Calculated properties

At the an independent-particle absorption spectrum (r²SCAN+D4, shifted to HSE06's gap) level, NbOBr2 (#2) (gap: HSE06, wavelength: 473, thickness: 500) shows a calculated energy of the absorption threshold above the fundamental gap of 0.31 eV, a spread in the absorption edge across light polarizations of 1.39 eV, a linear absorption coefficient at a wavelength of 473 nm of 0.48 per μm, a theoretical maximum solar cell efficiency for a film 500 nm thick of 13.4 %, an optical constant n at 473 nm of 2.69 and a birefringence Δn at 473 nm of 0.858.
According to an independent-particle absorption spectrum (r²SCAN, shifted to HSE06's gap), NbOBrCl (#15) (gap: HSE06, wavelength: 496, thickness: 500) has a calculated energy of the absorption threshold above the fundamental gap of 0.32 eV, an optical constant n at 496 nm of 2.49 and a birefringence Δn at 496 nm of 0.786.